{"compound": "Zn₂GeSiSbP₃", "space_group": "P1, triclinic", "method": "r2SCAN meta-GGA", "remark": "without LO-TO splitting", "highest optical phonon frequency at Γ [1/cm]": 458}
{"compound": "GaInMg₄As₂N₈", "space_group": "Pm, monoclinic", "system": "in the Mg₄InGaSb₂N₈ lattice", "method": "r2SCAN meta-GGA", "mean NN distance [Å]": 1.934, "average As-site bond length (4 nearest neighbors) [Å]": 1.842}
{"compound": "β-BeO", "system": "+2.4% biaxial strain parallel to (001), zero out-of-plane strain", "method": "DFT (PBEsol)", "total energy per atom referenced to zero strain [meV per atom]": 10.74, "⟨σ∥⟩ (tension positive) [GPa]": 10.34}
{"compound": "Hg₅STe₄", "space_group": "R3m, rhombohedral", "method": "DFT (PBEsol)", "remark": "without LO-TO splitting", "highest optical phonon frequency at Γ [1/cm]": 237}